With ωB97M(2)//PBE0-D3(BJ), we obtain for the gas-phase reaction Al(CH3CH(CH2)CH3)2(CH2CHCH2) → Al(CH3CH(CH2)CH3)(CH2CHCH2)(CH3) + CH3CHCH2 (remark: the same calculation in ωB97M-V missed its lab check on main-group barriers; a bond opens before this saddle, over an unknown barrier) an activation enthalpy at 298 K (one step) of 152.8 kJ/mol. Calculations on a freestanding [110]-oriented nanowire, 1.66 nm in diameter, of NiSi2 (Fm-3m, no. 225) (wire stoichiometry Ni21Si42, 63 atoms in the 1D unit cell, temperature 300 K, axial current flow) with PBEsol on rescaled r2SCAN geometries (remark: not checked against measurements) yield a ballistic conductance of 15.2 G₀, an area-specific ballistic conductance G_bal/A of 0.545 ×10¹⁵ S/m², a Sharvin conductance per unit area relative to the bulk value of 0.933 and a (σ/τ)/(σ/τ)_bulk at equal constant τ of 0.723. Calculations on the gas-phase reaction e + WI → W⁺ + I + 2e with r2SCAN-D4//ωB97X-D3(BJ) (remark: not checked against measurements; includes a large, rough spin-orbit shift) yield a thermochemical threshold E_th(0 K) of 10.83 eV. With LAK, we obtain for an O vacancy in a stack of monoclinic HfO2(010) between Mo(110) electrodes (8.7 Å from the electrode's outer plane at interface 1, in the monoclinic HfO2, at a site bonded to 3 Hf, 9.4×10¹³ per cm²) (remark: one site in one model) a charge state of the defect when the electrode sets the Fermi level of 0.00 e and a number of electrons transferred from the defect to the electrode (Bader) of 0.01. With DD-PBE0, we obtain for substitutional F at the O site in a-InGaZnO with In:Ga:Zn = 1:3:6 (per-site values, averaged) (remark: a learned potential made the glass; not checked against measurements; some of its traps are shallow in r2SCAN, and may ionise in a larger cell) a trap depth E_c − E_t (−/+) of -0.06 eV. Calculations on a Ga atom (neighbours O at 1.94, 1.94, 1.98, 1.99, 2.02 and 2.11 Å; nearest metal Ga at 2.77 Å; 2.63 Å from the defect) at interstitial H (charge 0; as a hydroxyl; nearest metals Ga at 2.1 Å, Ga at 2.5 Å, Ga at 2.6 Å, Ga at 3.0 Å and Ga at 3.0 Å) in glassy Ga2O3 with HSE06 on r2SCAN geometries (remark: not checked against measurements; a learned potential made the glass; it may ionize in a larger cell; this method's Ga and In couplings were 30 to 70% too small in two measured radicals; the isotropic part lacks core polarization; this form is never the stable one in HSE06) yield an isotropic component of the ⁶⁹Ga hyperfine coupling tensor of 85.0 MHz, a principal value of A(⁶⁹Ga) with the smallest magnitude of 83.0 MHz, a principal ⁶⁹Ga hyperfine coupling constant of intermediate magnitude of 83.0 MHz and a ⁶⁹Ga hyperfine principal value (largest in magnitude) of 89.0 MHz. Calculations on a regular Si-Si bond with added 2 H near the interface of Si4O5N2 on Si(001) (in the silicon, 1.0 Å away from interface 1) with DFT (r2SCAN) (remark: one site in one model; not checked against measurements) yield a binding energy (positive if bound) relative to 2 separate atoms of interstitial H 5.5 Å into the Si (Fermi level at the VBM of Si) of 1.89 eV, a binding energy (positive if bound) relative to 2 separate atoms of interstitial H 5.5 Å into the Si (Fermi level at mid-gap of Si) of 2.64 eV and a binding energy (positive if bound) relative to 2 separate atoms of interstitial H 5.5 Å into the Si (Fermi level at the CBM of Si) of 2.78 eV. With PBEsol + transition-state theory with r2SCAN vibrations, we obtain for nickel-on-silicon-site plus silicon monovacancy pair in Ni2Si (Pnma, no. 62) (remark: the same calculation in r2SCAN missed its lab check on diffusion in compounds; a lower path may exist) a log10 of the defect diffusion coefficient along the a axis in cm²/s at 300 °C of -20.7. With r2SCAN+rVV10, we obtain for Hf(OtBu)4 adsorbed on hydroxylated α-Al2O3(0001), with 15.3 bridging OH per nm² (molecular adsorption, coverage 0.73 nm⁻²) a sum of the net atomic Bader charges over the adsorbate of 0.00 e and a ΔE_vac on adsorption of -0.09 eV. Calculations on an O atom (bonded to 3 Ga and 1 Zn; 2.46 Å from the defect) at an O vacancy holding one H (charge -1; as H on metal; the missing O was bonded to 1 Ga and 3 Zn; nearest metals Zn at 2.0 Å, Ga at 2.0 Å, In at 2.1 Å, Zn at 2.8 Å and Ga at 2.9 Å) in amorphous InGaZnO4 (cooled at 3 K/ps) with LAK on r2SCAN geometries (remark: such values missed their lab check; a learned potential made the glass; metals trap two of the electrons, and in HSE06 such forms are almost never as stable as charge +1) yield a C_Q(¹⁷O) of -2.98 MHz. Calculations on gaseous Si(CF3)2 (name: bis(trifluoromethyl)silicon) with CCSD(T)//ωB97X-D3(BJ) (remark: not checked against measurements) yield an IE_v of 10.64 eV, an adiabatic ionisation energy to the rearranged cation of 7.96 eV, an E(neutral) − E(anion) with both at the neutral equilibrium geometry of 2.06 eV and an anion VDE of 2.58 eV. Calculations on Si(Se) in monoclinic As2Se3 (site 4e (2 × As, mean bond length 2.43 Å)) with DD-RSH-CAM yield a nearest-neighbor Si-As distance (charge state -2) of 2.40 angstrom and a Si off-site displacement, q = -2 of 0.68 angstrom. With r2SCAN on r2SCAN+rVV10 geometries, we obtain for the reaction Si-CH3 + H2S → Si-SH + CH4 of one molecule with one Si-CH3 bond in low-k organosilicate glass (SiCOH) with a 2:3 CH3:Si ratio (Si27C18O45H54 supercell) (for one representative 1.83 Å Si–C bond, attacked Si coordinated by 3 O and 1 C, leaving C by 3 H and 1 Si, at 109°, 110° and 113° to the breaking bond) (remark: not checked against measurements; the glass is a bond-switching model) a ΔE(free molecule + empty glass → pre-reaction complex) of -0.14 eV. Calculations on an unsupported 8-cation-layer (101) slab cleaved from ferroelectric o-ZrO2 (Pca21) (polar axis along c, 2 O per surface replaced by 2 F each, per 37 Å² cell) with r2SCAN+rVV10 (remark: not checked against measurements; includes the effect of the field from its faces' net charge; it may have no barrier to the lower form; only metastable) yield a surface excess stress per side of the slab, parallel to the 5.06 Å cell axis (negative if compressive) of -1.49 N/m, a half the slab's total excess 2D stress perpendicular to the 5.06 Å lattice vector (tensile positive) of -0.66 N/m and a magnitude of the excess shear stress per face along the 5.06 Å cell edge of 0.06 N/m. Calculations on C interstitial at a prismatic ⟨a⟩ edge dislocation in Ru (P63/mmc, no. 194) (b = 1/3⟨11-20⟩, ξ ∥ [0001], gliding on (1-100), periodic images of the defect 8.5 Å apart along the line) with r2SCAN on PBEsol geometries (remark: this method missed its lab check in other metals) yield a defect–dislocation binding energy, positive for attraction of 1.58 eV. With DFT-PBEsol, we obtain for V(Rh) in Rh (Fm-3m, no. 225) (in a larger periodic cell containing 256 sites) (remark: the same calculation in r2SCAN missed its lab check on diffusion in compounds, but not in pure metals) an energy of formation of 2.03 eV. With r2SCAN + spin-orbit coupling + Boltzmann transport with a constant relaxation time, we obtain for YTe3 (Cmcm, no. 63) (at the r2SCAN equilibrium geometry, lattice constants ordered a < c < b) (remark: the same calculation in r2SCAN missed its lab check on Hall coefficients for a constant mean free path; without dispersion, so weakly bound layers or chains may lie too far apart; so anisotropic that a polycrystal's value can lie far from the mean; numerically unsure, as it hardly conducts in one direction) an ordinary Hall effect (OHE) coefficient in a weak a-axis magnetic field at 295 K (negative for electrons) of -9.07 ×10⁻¹⁰ m³/C, a weak-field ordinary Hall coefficient at 295 K with the magnetic field along the b axis of 0.520 ×10⁻¹⁰ m³/C, a weak-field ordinary Hall constant at 295 K for a c-axis field (positive if hole-like) of -14.5 ×10⁻¹⁰ m³/C and a 295 K ordinary Hall coeff. (low field, avg. over directions, − for electrons, + for holes) of -7.70 ×10⁻¹⁰ m³/C. With DFT (r2SCAN), we obtain for Mg on Si's site next to Si on N's site in beta-Si3N4 (P63/m) (charge 0, Cs symmetry) a d_min(Si–N) at the defect of 1.869 angstrom and a net μ_spin of 1 μ_B. Calculations on the removal of one surface atom as IrF6(g) on Ir(111) surface carrying 23.6 adsorbed fluorine atoms per nm², with no termination before adsorption (simulation cell with a 0.76 nm² cross-section parallel to the surface) with RPBE//r2SCAN+rVV10 (remark: not checked against measurements; a rebuilt layer, which a real surface needn't reach; an upper bound) yield an E_rem, lowest value among the sites found, any ligands sourced from the surface of 0.39 eV. Calculations on the reaction Ta(NH3)Cl3* → Ta(HCl)(NH2)Cl2* on N-terminated ε-TaN(10-11) with rev-vdW-DF2 (remark: this method puts whole depositions too far uphill) yield an energy change of the surface reaction, each species adsorbed on its own of 1.34 eV. With r2SCAN+rVV10//rev-vdW-DF2, we obtain for the reaction Ti(CH3CH(CH3)O)3(NH2)* → Ti(CH3CH(CH3)O)3(NH)* + H* on N/Ti-terminated TiN(100) (remark: the same calculation in rev-vdW-DF2 missed its lab check) an intrinsic activation energy of the surface step, from the adsorbed reactant of 1.44 eV. Calculations on Ru2SrP2 (I4/mmm, no. 139) (DFT-r2SCAN optimised crystal structure) with r2SCAN + spin-orbit coupling + Boltzmann transport with a constant relaxation time (remark: the same calculation in r2SCAN missed its lab check on Hall coefficients for a constant mean free path) yield an ordinary Hall effect (OHE) coefficient in a weak a-axis magnetic field at 295 K (negative for electrons) of 4.30 ×10⁻¹⁰ m³/C, a weak-field ordinary Hall constant at 295 K for a c-axis field (positive if hole-like) of -6.59 ×10⁻¹⁰ m³/C and a 295 K ordinary Hall coeff. (low field, avg. over directions, − for electrons, + for holes) of 0.672 ×10⁻¹⁰ m³/C. With rev-vdW-DF2//r2SCAN+rVV10, we obtain for the etch reaction Ni(s) + 2 Hhfac(g) → Ni(hfac)2(g) + H2(g) of Ni (bulk) (Fm-3m) (remark: only r2SCAN+rVV10 has a lab check's verdict; a structure isn't fully relaxed; another spin state is close in energy) an overall reaction energy, normalized per atom removed of 0.35 eV. With r2SCAN+rVV10, we obtain for zinc blende Al0.83Sc0.17N with Ga on 8.33% of the cation sites (stress-free, one quasi-random Al36Sc8Ga4N48 cell) an effective coordination number (ECN) of N of 3.9 and a mean bond length around N of 1.923 angstrom.